compound & symmetry & functional & result \\
\hline
Mg3 N6 Ti2 Zr1 & C2/m & DFT-r2SCAN & ΔE(VB1–VB2) 0.00 eV \\
Cl12 Mo1 Se2 & Fdd2 & r²SCAN+U+rVV10 & principal EFG component V$_{zz}$ at the Mo site -13.3 ×10²¹ V/m²; η$_{Q}$(Mo) 0.05; absolute value of the nuclear quadrupole coupling constant of molybdenum 7.07 MHz; frequency of the uppermost Mo NQR line 2.12 MHz; principal EFG component V$_{zz}$ at the Se site -15.0 ×10²¹ V/m²; η$_{Q}$(Se) 0.12 \\
Ga3 Mo1 Pd12 & P4/mmm & DFT-r2SCAN & mean Bader charge on molybdenum atoms 1.09 e; mean Bader charge on palladium atoms -0.26 e; mean Bader charge on gallium atoms 0.67 e \\
CrRhTaO6 & P42nm & r²SCAN+U & bandgap calculated with spin–orbit coupling (SOC) 0.00 eV \\